Crystal	System	Method	Remark	Maximum force holding the departing fragment back [eV/Å]	Rise of the departing fragment at the greatest force [Å]
amorphous HfO2 with 6.7 OH per nm², then modified (OH replaced by F: 3.3 per nm²)	recoil ejection of HfF2 from the surface, kick along the outward normal to the group HfF2 as a whole with ligands that it shared with its neighbours, which has 4 Hf-O and 1 F-Hf bonds to the surface and whose Hf lies 1.91 Å below the highest atom, 1.19 nm² cell at 0 K, one trajectory after a recoil of 13.9 eV, the departing fragment being the kicked atoms with any ligands that hung on them, less any that have broken away	r2SCAN molecular dynamics	may be off, as the trajectory didn't conserve energy well; a learned potential made the glass	6.36	0.93